Simulation summary

Crystal	Case	Functional	Largest long-lived d-shell local moment in the paramagnetic state [μ_B]	Largest instantaneous d-electron local moment [μ_B]
TiAl3-type InPd3	Lu substituting for Pd (site 1 of 2), 16.7% Lu substitution	PBEsol+DMFT	0.014	0.701